Simulation summary

Crystal; Symmetry; System; Method; Remark; Result
monoclinic AuBi3O6; P2/m, no. 10; -; PBEsol+U; -; conduction-band effective mass 0.99 m_0
PtCuZn4; C2/m; -; PET-OMat-S (machine-learned potential); -; V/N 14.1 Å3/atom
monoclinic Pt2AgAu; P2/m, no. 10; -1% (001) biaxial strain; HSE; -; theoretical bandgap 0.00 eV
tetragonal CdZrZn; P4/nmm, no. 129; -; DFT-LDA; -; density of electronic states g(E) within roughly 0.4 eV on either side of the Fermi level 0.538 states/eV per atom
tetragonal Zr2Pd3Ag; P4mm, no. 99; -; GGA-PBEsol; -; bulk modulus K 160 GPa
tetragonal CaPdAl6; P4/mmm, no. 123; -; HISS; -; bulk modulus K 82 GPa
tetragonal LiYTe2; I4_1/amd, no. 141; -; r²SCAN; -; hole effective mass (harmonic mean over directions) 0.348 m_0
orthorhombic Na3HF2; Immm, no. 71; uniaxial strain ∥ [001]: -1.6%; GGA-PBEsol; without LO-TO splitting; highest Γ-point phonon frequency 798 cm⁻¹